Calculated properties

Compound; Symmetry; Theory; Remark; Enthalpy of mixing ΔH_mix from the C2/m end members LaAgW2O8 and YAgW2O8 [meV/atom]
monoclinic Ag2LaO16W4Y; C2; PBE0; doubtful: it includes the strain energy of another functional's geometry; 5.888